Simulation summary

Within r²SCAN+rVV10, a freestanding (001)-oriented film of SnO2 in the α-PbO2 structure (Pbcn, 10 cation layers thick) (indexed with a = 4.7 Å, b = 5.7 Å, c = 5.2 Å, no adsorbates) (remark: not checked against measurements) is found to have a ⟨M–O⟩ bond length of 2-coordinated surface O atoms of 1.99 Å, an average Bader charge of surface O_2c of -1.20 e, a ⟨M–O⟩ bond length of 3-coordinated surface O atoms of 2.13 Å and an average Bader charge of surface O_3c of -1.26 e.
Within r²SCAN+rVV10, a T-phase (P42/nmc) HfO2 (001) film with 6 layers of metal ions and vacuum on both sides (Miller indices referred to a 3.6 × 3.6 × 5.2 Å cell, under +3% biaxial strain, clean surfaces) (remark: not checked against measurements; it may have no barrier to the lower form; only metastable) is found to have a ⟨M–O⟩ bond length of 2-coordinated surface O atoms of 2.02 Å, an average Bader charge of surface O_2c of -1.28 e, a ⟨M–O⟩ bond length of 3-coordinated surface O atoms of 2.07 Å and an average Bader charge of surface O_3c of -1.31 e.
Within r²SCAN+rVV10, a free-standing (112) film of 8 cation layers cut from tetragonal (P42/nmc) ZrO2 (indexed on a 3.6 × 3.6 × 5.2 Å cell, bare) (remark: not checked against measurements; it may have no barrier to the lower form; only metastable) is found to have a ⟨M–O⟩ bond length of 2-coordinated surface O atoms of 2.04 Å and an average Bader charge of surface O_2c of -1.26 e.
Within r²SCAN+rVV10, a free-standing (100) film of 8 cation layers cut from tetragonal (P42/nmc) Hf0.5Zr0.5O2 (indexed on a 3.6 × 3.6 × 5.2 Å cell, Hf and Zr in alternate planes, with 1 × (3 O replaced by 2 N) on each face per 37 Å² cell) (remark: not checked against measurements; it may have no barrier to the lower form; only metastable) is found to have a mean bond length of oxygen with 2 cation neighbours on the face of higher vacuum level E_vac of 2.03 Å, an average net Bader charge of O with 2 cation neighbors at the face with the higher E_vac of -1.34 e, a mean bond length of oxygen with 3 cation neighbours on the face of higher vacuum level E_vac of 2.12 Å and an average net Bader charge of O with 3 cation neighbors at the face with the higher E_vac of -1.33 e.